Calculated properties

When the (100) surface of LiAg3Cl4 (I-42m) (14.5 Å film) is calculated with r2SCAN+D4+SOC (remark: doubtful: it includes the strain energy of another functional's geometry), the E$_{surf}$ is 0.39 J m-2.
When a neutral vanadium vacancy in scheelite-type ScVO$_4$ (24-atom simulation cell) is calculated with PBEsol, the theoretical highest occupied to lowest unoccupied eigenvalue gap is 0.000 eV.
When Al$_2$TaNbO$_8$ (#5) is calculated with HSE06, the theoretical largest energy gap near the Fermi level is 4.387 eV and the theoretical highest occupied to lowest unoccupied eigenvalue gap is 4.387 eV.
We ran r²SCAN on the (11$\bar{2}$0) facet of Ir$_3$RhCo$_4$ (#160) (5.3 Å thick film) and found that its work function Φ is 4.79 eV.